Calculated properties

## LiZr2ON2 (space group I4/mmm)
phonons alone in PBEsol, at 300 K results
mean free path of electrons at 300 K: 5.8 nm

## monoclinic LuZn2Hf2F15 (space group P2/c)
PBE0 results
computed band gap: 9.2 eV

## cubic TiTaRe2 (space group Fm-3m)
DFT-r2SCAN results
magnetic moment: 0.0 μB/atom

## orthorhombic LuZrCdTl5(1 2 0) (space group Pmmm)
DFT-r2SCAN results
surface energy: 0.6 J/m2

## monoclinic NiHfSi2O7 (space group C2)
r2SCAN+U results
volume: 11 Å³/atom

## cubic Sr6Mg23Bi (space group Fm-3m)
DFT-r2SCAN results
formation energy: -0.1 eV/atom

## Sc3MoN4 (space group Pm-3m)
DFT-r2SCAN results
shear modulus: 173 GPa
Young's modulus: 415 GPa

## NaFePO4 (space group Pna21)
r2SCAN+U results
bulk modulus: 52 GPa